DFT results

PBEsol run on RhPtCu2 (R3m), (11-20) surface, 4.0 Å film finished: density of electronic states g(E) within roughly 0.2 eV on either side of the Fermi level = 1.413 states/eV per atom
WC run on Rh4WMg3 (I4/mmm, #139), (100) surface plane, film 4.3 angstroms in thickness (remark: doubtful) finished: density of electronic states g(E) within roughly 0.2 eV on either side of the Fermi level = 0.504 states/eV per atom
PBEsol run on Ni2Co3Ir (P3m1, #156), (11-20) surface plane, film 7.7 angstroms in thickness finished: density of electronic states g(E) within roughly 0.2 eV on either side of the Fermi level = 1.365 states/eV per atom, spin polarization near the Fermi level = -56.11 %, maximum site-projected spin moment = 1.966 μB
GAM run on V3Cr2Ru (P4/mmm) finished: density of electronic states g(E) within roughly 0.2 eV on either side of the Fermi level = 0.716 states/eV per atom
r²SCAN run on CrW (Pm-3m, #221), (110) surface plane, film 6.4 angstroms in thickness finished: density of electronic states g(E) within roughly 0.2 eV on either side of the Fermi level = 0.986 states/eV per atom
HSE06 run on TaRuCoZn (F-43m), (110) surface, 16.9 Å film finished: density of electronic states g(E) within roughly 0.2 eV on either side of the Fermi level = 0.284 states/eV per atom
PBEsol run on PtAu5Ag4 (P4/mmm) finished: density of electronic states g(E) within roughly 0.2 eV on either side of the Fermi level = 0.302 states/eV per atom
HSE06 run on MnRh2Al (Fm-3m) finished: density of electronic states g(E) within roughly 0.2 eV on either side of the Fermi level = 0.282 states/eV per atom, spin polarization near the Fermi level = 10.76 %, maximum site-projected spin moment = 4.183 μB